We ran r²SCAN on Mg2Pt2AlGa (P-3m1) (2 + 2 superlattice) and found that its density is 9.262 g/cm³, its mean distance to the nearest neighbour is 2.649 Å, its lattice constant a is 4.390 Å, its lattice constant c is 11.51 Å, its mean distance from Ga to its 3 nearest neighbours is 2.535 Å and its mean distance from Al to its 3 nearest neighbours is 2.536 Å.

When tetragonal Y4CdPdAg2 (P4/mmm) ((1,1) superlattice) is calculated with r²SCAN, the density is 6.909 g/cm³, the mean distance to the nearest neighbour is 3.114 Å, the lattice constant a is 5.106 Å, the lattice constant c is 7.284 Å, the mean distance from Pd to its 8 nearest neighbours is 3.091 Å and the mean distance from Cd to its 8 nearest neighbours is 3.183 Å.

We ran r²SCAN on La2Rh2Pd2BiSbAs2 (P21/m) (2 + 2 superlattice) and found that its density is 9.235 g/cm³, its mean distance to the nearest neighbour is 2.698 Å, its lattice constant a is 9.101 Å, its lattice constant b is 4.551 Å, its lattice constant c is 10.22 Å and its β of the conventional cell is 90.72 °.

When tetragonal MnCoRu4Sb2 (P4/mmm) ((2,2) superlattice) is calculated with GGA-PBEsol (remark: not the ground state), the density is 10.96 g/cm³, the mean distance to the nearest neighbour is 2.634 Å, the lattice constant a is 4.289 Å, the lattice constant c is 12.55 Å, the mean distance from Mn to its 8 nearest neighbours is 2.670 Å and the mean distance from Co to its 8 nearest neighbours is 2.646 Å.

When Sr2SiGeO6 (P4/mmm) (1 + 1 superlattice) is calculated with r²SCAN, the density is 5.926 g/cm³, the mean distance to the nearest neighbour is 1.995 Å, the lattice constant a is 5.274 Å, the lattice constant c is 3.747 Å, the mean distance from Si to its 6 nearest neighbours is 1.831 Å and the mean distance from Ge to its 6 nearest neighbours is 1.904 Å.

When tetragonal Pt3Rh3Mg4In2 (P4/mmm) ((1,1) superlattice) is calculated with r²SCAN, the density is 10.75 g/cm³, the mean distance to the nearest neighbour is 2.713 Å, the lattice constant a is 4.394 Å, the lattice constant c is 9.766 Å, the mean distance from Rh to its 8 nearest neighbours is 2.734 Å and the mean distance from Pt to its 8 nearest neighbours is 2.735 Å.

When monoclinic Sc3CuPt (P2/c) ((2,2) superlattice) is calculated with r²SCAN, the density is 6.509 g/cm³, the mean distance to the nearest neighbour is 2.740 Å, the lattice constant a is 5.606 Å, the lattice constant b is 9.111 Å, the lattice constant c is 7.863 Å and the β of the conventional cell is 90.09 °.

When tetragonal MgZnO2 (P4/mmm) ((1,1) superlattice) is calculated with GGA-PBEsol, the density is 5.290 g/cm³, the mean distance to the nearest neighbour is 2.119 Å, the lattice constant a is 3.002 Å, the lattice constant c is 4.237 Å, the mean distance from Mg to its 6 nearest neighbours is 2.122 Å and the mean distance from Zn to its 6 nearest neighbours is 2.122 Å.